Computed values

formula, symmetry, system, method, remark, formation energy [eV]
tetragonal Mg-Sc-Cu compound Mg₂ScCu, P4mm, "neutral Cu vacancy, 32-atom cell, from the pure elements", SevenNet-0 (machine-learned potential), -, 0.77
orthorhombic AgNiPtO₄ (silver nickel platinum oxide), Imma, "neutral O vacancy (next to 1 Ag, 1 Ni and 2 Pt), 28-atom cell, from the pure elements", BEEF-vdW, doubtful: it includes the strain energy of another functional's geometry, 1.29
orthorhombic Ag1 Se1 Te1 Y1, Cmm2, "neutral Te on the Se site, 32-atom cell, from the pure elements", HSE06, doubtful: it includes the strain energy of another functional's geometry, 0.66
monoclinic ordered Sn₀.₁₂₅Ge₀.₈₁₂₅Si₀.₀₆₂₅, Cm, "neutral Sn self-interstitial, 32-atom cell, from the pure elements", PBEsol, doubtful: it relaxed to a cell whose proportions differ from the given one's by over 8%, 2.88
cubic Sc-Pd-Ag compound Sc₂PdAg, Fm-3m, "neutral Ag vacancy, 32-atom cell, from the pure elements", MS-B86bl, doubtful: it includes the strain energy of another functional's geometry, 1.09
Ga6Al2N5P3, Pm, "neutral Ga vacancy (site 6 of 6), 32-atom cell, from the pure elements", MACE-MPA-0 (machine-learned potential), -, 2.16
orthorhombic Nb-Al-Sn compound Nb₁₂Al₃Sn, Pmmm, "neutral Nb vacancy (site 2 of 5), 32-atom cell, from the pure elements", PBEsol, -, 2.13
Al2GeSiO7, Cc, "neutral O vacancy (site 4 of 7), 44-atom cell, from the pure elements", PBEsol, -, 4.78